HSE06 ΔSCF on r²SCAN+rVV10 geometries gives a surface Si atom (bonded to 2 O and C, and to O of the adsorbate; 1.8 Å below the adsorbate-free surface's top heavy atom) beside reacted butanal (turned into C5H11O (with CH3 from the slab, on Si)) on amorphous SiO2 with 4.1 Si-CH3 groups/nm² (adsorption density 0.69 nm⁻²) (remark: its lab check passed, but had no case like this; one small patch, and a learned potential made the glass; other products may be lower) a core-level Si 2p3/2 binding energy (from the vacuum level of the adsorbate-free surface, calibrated to one measured line) of 107.00 eV and a core-level Si 2p3/2 binding-energy shift (relative to the substrate's own line) of -1.10 eV.
ωB97M-V//r²SCAN+rVV10 gives the etch step *Ti + *OH + HCl(g) → *Ti-Cl + H2O(g) (HCl turning OH into H2O, with its Cl going to Ti; once the site has reacted with 1 HCl) on bare (001) face of tetragonal-phase SrTiO3, terminated by a TiO2 plane (in-plane supercell area: 1.21 nm2) (remark: not checked against measurements; a barrierless path may exist; the barrier may be largely the molecule's release from another site) an activation barrier (from the adsorbed state) of 0.38 eV, a transition-state energy (relative to the separated reactants) of -0.40 eV and a reverse barrier (from the adsorbed products) of 0.56 eV.
r2SCAN predicts that Ru on Sn's site in rutile SnO2 [P42/mnm] (in its lowest form at each charge) (remark: not checked against measurements) has a relaxation volume (charge +1, Fermi level at the valence band top) of -5.0 Å³ and a relaxation volume (charge +1, Fermi level at the conduction band bottom) of 3.6 Å³.
CCSD(T)//ωB97X-D3(BJ) gives the reaction BHBr(g) → BH(g) + Br(g) (remark: not checked against measurements) a bond dissociation energy at 0 K of 3.49 eV.
RPBE on r²SCAN+rVV10 geometries gives the short-circuited Mo(110)/Pca2_1-Hf0.5Zr0.5O2(001)/Mo(110) heterostructure (8 cation planes thick, ordered alloy, bcc Mo strained to fit the film, abrupt single-domain model, polarization counted from cubic fluorite, with Nb in place of all the outermost cations and 1/2 O added for each outermost cation at its top interface, polarized away from the top interface) (remark: not checked against measurements) an out-of-plane electric field in the film (negative if it opposes the polarization) of -3.3 MV/cm.
transition-state theory on optB88-vdW//r²SCAN+rVV10 predicts that HfCl4 adsorbed on a full inhibitor layer of butylamine (bound by BuNH2 → C4H10N* + ½ H2; 6.1 per nm²) on pristine W(110) (supercell area 1.48 nm², p_gas = 10 Pa) (remark: not checked against measurements; with estimated vibrations) has a log10 of the equilibrium fractional coverage by the intact molecule, ignoring reactions (250 °C) of -9.1.
r2SCAN predicts that antipolar orthorhombic (Pbca) ZrO2 with La on 6.25% of the cation sites, Ga on 6.25% of the cation sites and compensating vacancies on 3.12% of the O sites (stress-free, one quasi-random Zr28La2Ga2O62 cell) (remark: not checked against measurements; the polar phase is strongly distorted) has an energy relative to the polar Pca21 phase of 5.0 meV per formula unit.
optB88-vdW//r²SCAN+rVV10 predicts that the reaction O-H* + BuCHCH2 → O-(BuCHCH2·H)* (BuCHCH2 = 1-hexene) on amorphous HfO2 with 6.7 OH per nm² (1.19 nm² cell) (remark: r2SCAN+rVV10 missed its lab check on barriers; one patch of a glass that a learned potential made) has an activation barrier (from the adsorbed state) of 1.72 eV and a transition-state energy (relative to the separated reactants) of 0.75 eV.
r²SCAN + SOC + Boltzmann transport with a constant mean free path predicts that lanthanum nickel borocarbide [I4/mmm] (after r2SCAN structural relaxation) (remark: the same calculation in r2SCAN missed its lab check) has an apparent carrier density from the size of the mean Hall coefficient at 295 K of 8.06 ×10²² cm⁻³ and a Hall mobility at 295 K per nm of mean free path of 0.623 cm²/(V s).
r²SCAN-D4//ωB97X-D3(BJ) gives the gas-phase dissociative electron attachment e⁻ + Ga(OMe)2 → Ga(OMe) + OCH3⁻ (remark: not checked against measurements) a thermochemical threshold energy at 0 K of 0.17 eV.
PBE0-D3(BJ)/SMD//B3LYP-D4 gives aqueous B-N scission with F⁻ as the etching species (B(OH)2-NHSiH3 cluster for SiBN) (3 additional explicit H₂O, etchant at 1 mol L⁻¹, associative reaction path) (remark: this method missed its lab check) a Gibbs energy barrier at 25 °C (largest rise from the reactants or any minimum reached first) of 69.1 kJ/mol and a log10 of the Eyring rate per bond in s⁻¹ (25 °C, 1 mol/L of etchant) of 0.7.
ωB97M-V gives the gas-phase reaction Mo(NMe2)4 + HF → MoF(NMe2)3 + HNMe2 a magnitude of the transition state's imaginary frequency of 151 cm-1, a F-H distance in the transition state (breaking bond) of 1.063 Å, a Mo-N distance in the transition state (breaking bond) of 2.049 Å, a N-H distance in the transition state (forming bond) of 1.381 Å and a Mo-F distance in the transition state (forming bond) of 2.782 Å.